First-principles data

* Ag3Co2F7 (P-1): r2SCAN+U mass density 6.05 g/cm3
* CoFe₄AlO₈ (P1̄, No. 2): r2SCAN+U maximum local magnetic moment 3.92 μ_B, magnetization 0.16 T, energy change from FM to the most stable non-FM ordering -166 meV per magnetic atom
* Be₂Ga₂O₅ (C2/c, No. 15): r²SCAN G 104 GPa, Young's modulus 267 GPa
* LuMg₃Pt₃Sn₂ (Amm2, No. 38): GGA-PBE magnetic moment 0.0 μB per atom
* GeS₂Br₆F₆ (P3̄, No. 147): r2SCAN+D4 mass density 3.50 g/cm3, energy relative to competing phases 107 meV atom⁻¹
* KTl₂YCl₆ (Fm3̄m, No. 225): r2SCAN0 magnetic moment 0.0 μB per atom
* K₂NiXeO₆ (Fm3̄m, No. 225): r2SCAN+U mass density 4.90 g/cm3, energy relative to competing phases 390 meV atom⁻¹
* Ta₃NiSe (P4/nmm, No. 129): r2SCAN+rVV10 E_form -0.4 eV/atom